First-principles data

compound	system	theory	remark	Bader charge of the reacting W atom at the transition state [e]	Bader charge of the reacting C atom at the transition state [e]	Bader charge of the reacting H atom at the transition state [e]
W (110), bare	reaction HfCp(NMe2)3 → C11H22HfN3* + H* (by C-H scission; HfCp(NMe2)3 = (cyclopentadienyl)tris(dimethylamido)hafnium) at a full inhibitor layer of trimethoxy(propyl)silane (bound by Si(nPr)(OMe)3 → SiC5H13O2* + CH2O* + ½ H2; 2.0 per nm²), less one molecule per cell,, 1.48 nm² cell	r²SCAN+rVV10	the reference layer relaxed to a lower form	0.32	-0.50	-0.15